Calculated properties

1. monoclinic W2ReS5Se (No. 8): LDA (remark: doubtful: it includes the strain energy of another functional's geometry) formation energy -0.78 eV/atom
2. monoclinic Cu7IrAl8O16 (No. 10), far pair: Hartree-Fock net spin moment of the cell 4 μB
3. C54 RuAl2, cadmium on the ruthenium site, 1 in 8: r2SCAN lattice constant a 4.739 Å, lattice constant b 8.067 Å, lattice constant c 8.916 Å, mean distance from the doped site to its 10 nearest neighbours 2.743 Å, change in volume per atom 3.343 %
4. trigonal GeSi11 (No. 157), neutral lithium interstitial, 36-atom cell, Si-rich: mBEEF (remark: doubtful: it includes the strain energy of another functional's geometry) formation energy 0.38 eV
5. CaMg2Cu4 (I4/mmm): PET-OMat-S (machine-learned potential) lowest optical phonon at the zone centre (negative if imaginary) -35.92 cm⁻¹
6. orthorhombic La5NiTe2(1 0 0) surface (No. 55), 12.1 Å film: HISS calculated band gap 0.00 eV
7. rhombohedral Hf6Zn5CoN2 (No. 166), far pair: r2SCAN+SOC (remark: doubtful: it includes the strain energy of another functional's geometry) interaction energy of the pair (negative for attraction) -0.138 eV
8. monoclinic GaAl2AsSb2(0 1 0) surface (No. 8), 8.5 Å film: HSEsol electron affinity 3.96 eV
9. triclinic In5AlN5As (No. 1), zinc on the indium site (site 3 of 5), 1 in 10: LDA (remark: doubtful: it includes the strain energy of another functional's geometry) substitution energy 0.28 eV
10. orthorhombic AgAlO2 (No. 33), phosphorus on the oxygen site (3-fold site), 1 in 16: BLYP net spin moment of the cell 1 μB, largest spin moment on one atom 0.191 μB
11. rhombohedral perovskite BiAlO3, tellurium on the aluminum site, 1 in 8: vdW-DF2 net spin moment of the cell 0.998 μB, largest spin moment on one atom 0.299 μB
12. rhombohedral La2GeI2 (No. 166), 2D slab, 1 layer: rVV10 electron affinity 4.56 eV